NiSi2 (#225), diffusion of interstitial Ga; PBEsol on r²SCAN geometries (remark: not checked against measurements); migration barrier (in all three dimensions) 1.31 eV; solution energy at the highest saddle (against bulk Ga) 4.98 eV